Task: estimate the DFT-LDA result for a (112̄0)-oriented surface of trigonal Sn₂GeSi (P3m1, No. 156) (4.3 Å layer with hydrogen surface passivation).
Answer: VBM depth below vacuum 5.40 eV

Q: What does r²SCAN give for a neutral missing titanium atom (v_Ti) in triclinic NbTiCN (P1̄, No. 2) (supercell of 32 atoms)?
A: The average nearest-neighbor outward relaxation at the defect site is 0.083 angstrom and the maximum host-atom displacement is 0.165 angstrom.

Task: estimate the r²SCAN+D3(BJ) result for a two-dimensional (2D) nanosheet of monoclinic ReMoNbS₆ (Cm, No. 8) (3 monolayers) (remark: doubtful).
Answer: E_vac − E_CBM 4.66 eV

Q: What does r²SCAN+D4 give for a neutral missing oxygen atom (v_O) (site 2 of 3) in orthorhombic Zn₂CdO₃ (Cmc2₁, No. 36) (supercell of 24 atoms)?
A: The calculated maximum gap around the Fermi energy is 1.219 eV and the calculated highest occupied to lowest unoccupied eigenvalue gap is 1.219 eV.

Q: What does WC give for monoclinic Ta₂YLa₅O₁₄ (C2/m, No. 12) (remark: doubtful: it includes the strain energy of another functional's geometry)?
A: The formation energy per atom is -3.40 eV/atom.

Q: What does GGA-PBEsol give for a (110)-oriented surface of cubic GaAuLi₂ (F4̄3m, No. 216) (8.7 Å slab)?
A: The workfunction is 3.92 eV.

Task: estimate the r²SCAN result for a two-dimensional (2D) nanosheet of monoclinic ZrHfS₂Se₂ (Cm, No. 8) (thickness 1 layer) (remark: doubtful: it includes the strain energy of another functional's geometry).
Answer: formation energy per atom -1.68 eV/atom

Task: estimate the GGA-PBEsol result for orthorhombic SnPb₂SeTe₂ (Imm2, No. 44).
Answer: volume 30.9 A^3/atom

Task: estimate the PET-OMat-S (machine-learned potential) result for orthorhombic Ta₂NbV₂C₅ (Immm, No. 71).
Answer: Hill shear modulus 179.2 GPa and Hill Young's modulus E_H 446.3 GPa

Q: What does HSE06@PBE give for a (100) film of Ga2O3 (about 12 Å thick)?
A: The calculated E_gap is 3.97 eV.

Q: What does r²SCAN+D3(BJ) give for a two-dimensional (2D) nanosheet of monoclinic ReMo₂S₃Se₃ (Cm, No. 8) (thickness 1 layer) (remark: doubtful)?
A: The workfunction is 4.16 eV.

Task: estimate the GGA-PBE result for a two-dimensional (2D) nanosheet of monoclinic Ta₂GaBiSe₈ (P2, No. 3) (2 monolayers).
Answer: VBM depth below vacuum 5.41 eV

Q: What does GGA-PBEsol give for a (112̄0)-oriented surface of rhombohedral GePbCSn (R3m, No. 160) (8.1 Å slab)?
A: The mean nearest-neighbour (NN) spacing is 2.295 angstrom, the film thickness (nucleus to nucleus) is 7.356 angstrom and the minimum interatomic distance is 2.101 angstrom.

Q: What does r²SCAN give for a two-dimensional (2D) nanosheet of Ga₆TeSe₅?
A: The formation energy per atom is -0.62 eV/atom.

Q: What does DFT-LDA give for a neutral missing platinum atom (v_Pt) in rhombohedral PtNiF₆ (R3̄, No. 148) (supercell of 32 atoms)?
A: The average nearest-neighbor outward relaxation at the defect site is 0.135 angstrom and the maximum host-atom displacement is 0.205 angstrom.

Q: What does GGA-PBE give for a sheet of HfZrP2ICl?
A: The E_vac − E_CBM is 4.45 eV.

Task: estimate the GGA-PBEsol result for monoclinic ScInO₃ (C2/m, No. 12).
Answer: volume 12.6 A^3/atom

Task: estimate the AM05 result for monoclinic Ge₂SSe₃ (C2, No. 5).
Answer: calculated maximum gap around the Fermi energy 1.480 eV and calculated highest occupied to lowest unoccupied eigenvalue gap 1.480 eV

Task: estimate the GGA-PBEsol result for a substitutional zinc impurity at the gallium site (Zn_Ga) in trigonal GaIn₂As₂Sb (P3m1, No. 156) (1-in-4 replacement).
Answer: a-axis lattice constant 4.262 angstrom, unit-cell edge length c 10.71 angstrom, average of the 4 shortest interatomic distances from the doping site 2.506 angstrom and ΔV/V (per-atom volumes) -1.080 %

Q: What does PW91 give for a (010)-oriented surface of orthorhombic PtTiSi (Pnma, No. 62) (3.8 Å slab)?
A: The calculated E_gap is 0.00 eV.

Task: estimate the GGA-PBE result for a (100)-oriented surface of tetragonal molybdenum(IV) oxide (11.7 Å slab).
Answer: near-Fermi-level density of states (DOS, window half-width ≈ 0.2 eV) 0.384 states/eV per atom, near-E_F spin polarization 29.40 % and highest spin magnetic moment among all atomic sites 1.832 μ_B

Q: What does GGA-PBEsol give for cubic Ag₃Li (Pm3̄m, No. 221)?
A: The volume is 16.0 A^3/atom.

Q: What does GGA-PBEsol give for a (100) film of SnO2 (about 11 Å thick, with S for the outermost O)?
A: The workfunction is 5.70 eV.

Q: What does DFT-LDA give for a (112̄0)-oriented surface of theta-tantalum mononitride (10.3 Å slab)?
A: The near-Fermi-level density of states (DOS, window half-width ≈ 0.2 eV) is 0.439 states/eV per atom.